NiIr3Sb12 [R-3]
functional: r2SCAN+rVV10
zz component of the Ir electric-field-gradient tensor in its principal axis system: -3.73 ×10²¹ V/m²
EFG asymmetry parameter η at the Ir site: 0.12

CaRhAuSi2 [I-4m2]
functional: r²SCAN
zz component of the Au electric-field-gradient tensor in its principal axis system: 3.33 ×10²¹ V/m²
EFG asymmetry parameter η at the Au site: 0.00
magnitude of the Au quadrupole coupling constant: 44.1 MHz
highest zero-field quadrupole resonance frequency of the Au nuclei: 22.1 MHz
zz component of the Si electric-field-gradient tensor in its principal axis system: -1.44 ×10²¹ V/m²
EFG asymmetry parameter η at the Si site: 0.38

AgAuTeSe3 [P21/m], holes
functional: r2SCAN+SOC
remark: The undoped crystal's own electrons and holes change the coefficient by 10 μV/K or more up to 10¹⁹ per cm³ at 300 K, up to 10²⁰ at 600 K and up to 10²⁰ at 900 K, and the second set's often at heavier doping and lower temperature too. Those values hang on the overlap, and on giving electrons and holes the same relaxation time. r2SCAN can close a real gap. HSE06 gives these bands a gap of 0.28 eV
thermopower S with 1e+18 carriers/cm³ at 600 K: 13 μV/K

Ba2Hf3O8 [C2/m], substitutional Nb on the Hf site, 4h position, fractional coordinates 0, 0.26, 0.5, optimal growth conditions for forming this defect
functional: r2SCAN with HSE06 band edges
ΔE_f(q = +1) with the Fermi energy at the VBM: -3.68 eV
ΔE_f(q = 0) with the Fermi energy at the VBM: 0.36 eV
ΔE_f(q = -1) with the Fermi energy at the VBM: 5.14 eV
ΔE_f(q = -2) with the Fermi energy at the VBM: 10.52 eV
ΔE_f(q = -3) with the Fermi energy at the VBM: 16.43 eV

SbSeS glass (atomic ratio Sb:Se:S = 7:84:9)
functional: r²SCAN
ε_s: 8.452

MoSe2/BiTeCl van der Waals heterostructure
functional: r2SCAN+rVV10 with HSE06 band edges
remark: unreliable, as it has next to no gap; this method failed a lab check: barrier for holes
barrier height for holes going from BiTeCl to MoSe2: -1.516 eV

Cs2HfF6 (cesium hexafluorohafnate) [P-3m1], substitutional Nb on the Hf site, in the growth limit that most favours this defect
functional: r2SCAN with HSE06 band edges
ΔE_f(q = +1) with the Fermi energy at the VBM: -5.84 eV
ΔE_f(q = 0) with the Fermi energy at the VBM: -0.03 eV
ΔE_f(q = -1) with the Fermi energy at the VBM: 7.75 eV
ΔE_f(q = -2) with the Fermi energy at the VBM: 16.96 eV
ΔE_f(q = -3) with the Fermi energy at the VBM: 27.28 eV

CoCrN2 [I-42d]
functional: r2SCAN+SOC
MAE/V: 0.070 MJ/m³
anisotropy energy E_ani: 0.0091 meV per magnetic atom
μ₀H_K: 0.64 T
κ (magnetic hardness): 1.08
upper bound on (BH)_max: 15 kJ/m³

Ba6InGa [I4/mmm]
functional: r²SCAN
magnitude of the Ga quadrupole coupling constant: 12.4 MHz
highest zero-field quadrupole resonance frequency of the Ga nuclei: 6.19 MHz

Ge3Te2Se [C2/m]
functional: r2SCAN+SOC
remark: The undoped crystal's own electrons and holes change the coefficient by 10 μV/K or more up to 10¹⁸ per cm³ at 300 K, up to 10¹⁹ at 600 K and up to 10²⁰ at 900 K, and the second set's often at heavier doping and lower temperature too. Those values hang on the gap, and on giving electrons and holes the same relaxation time. r2SCAN usually makes a gap too narrow
undoped Seebeck coefficient at 300 K in the density-of-states scattering model: 154 μV/K

HgS [P42/mnm]
functional: r2SCAN+rVV10
zz component of the Hg electric-field-gradient tensor in its principal axis system: 17.2 ×10²¹ V/m²
EFG asymmetry parameter η at the Hg site: 0.47
magnitude of the Hg quadrupole coupling constant: 161 MHz
highest zero-field quadrupole resonance frequency of the Hg nuclei: 83.3 MHz

GeSbSeS glass (atomic ratio Ge:Sb:Se:S = 11:20:51.1:17.9)
functional: HSE
remark: a learned potential made the glass
theoretical bandgap energy with band tails omitted: 2.354 eV